Computed values

formula & system & functional & remark & isotropic part of the ²⁹Si hyperfine tensor [MHz] & ²⁹Si anisotropic HFCC A$_{aniso}$ (A∥ = A$_{iso}$ + 2A_aniso) [MHz] \\
\hline
Si & substitutional cobalt dopant, charge -1, spin 1, about Cs symmetry, nucleus: Si with 4 Si at 2.33 to 2.36 Å, 3.89 Å from the atom with the most spin, mean of 4 alike & r2SCAN on HSE06 geometries & the isotropic part lacks core polarization & -8.65 & -1.24 \\